{"compound": "bixbyite In2O3", "space_group": "Ia-3", "system": "C on O's site, charge +2", "method": "r2SCAN", "Q_In (Bader, single atom at r = 3.5 Å from the defect centre) [e]": 1.93, "Q_In (Bader, single atom at r = 3.6 Å from the defect centre) [e]": 1.89, "Q_In (Bader, single atom at r = 3.7 Å from the defect centre) [e]": 1.88, "Q_O (Bader, single atom at r = 3.7 Å from the defect centre) [e]": -1.27, "Q_O (Bader, single atom at r = 4.7 Å from the defect centre) [e]": -1.26}
{"compound": "IGZO", "space_group": "P2/m", "system": "gallium-site zirconium, Ga/Zn row ordering, q = +1", "method": "r2SCAN", "Q_In (Bader, single atom at r = 3.7 Å from the defect centre) [e]": 1.95}